Calculated properties

[r2SCAN+rVV10] PtSe (R-3m), (0001) slab, Se-terminated, with Pt beneath: outward displacement of the outermost Se atoms relative to the slab centre = -0.01 Å
[DFT (r2SCAN)] YAl2 (Fd-3m), (100) surface, ending in half a plane of Al over Y: outward displacement of the outermost Al atoms relative to the slab centre = -0.14 Å
[DFT (r2SCAN)] yttrium oxyfluoride (Pnma), (100) slab, O-terminated, with Y beneath: outward displacement of the outermost O atoms relative to the slab centre = -0.09 Å
[r2SCAN+U] CaNi(CO₃)₂ (R-3), (01-12) slab, C-terminated, with O beneath: outward displacement of the outermost C atoms relative to the slab centre = -0.58 Å
[r2SCAN+U] YMnAlO₅ (Pbam), (010) slab, terminated by half a layer of Y, with half a layer of O, half a layer of O, half a layer of Y and Al beneath: outward displacement of the outermost Y atoms relative to the slab centre = -0.23 Å
[r2SCAN+U] K₂MnV₂O₇ (P-42₁m), (001) slab, terminated by 2 K, with 2 O beneath: outward displacement of the outermost K atoms relative to the slab centre = -0.37 Å
[r2SCAN+rVV10] Bi2Te3-type In2Te3 (R-3m), (10-11) surface, ending in Te over In and Te: outward displacement of the outermost Te atoms relative to the slab centre = 0.35 Å
[DFT (r2SCAN)] TmNi₄Au (F-43m), (110) slab, terminated by half a layer of Ni, with TmNi₂Au beneath: outward displacement of the outermost Ni atoms relative to the slab centre = -0.18 Å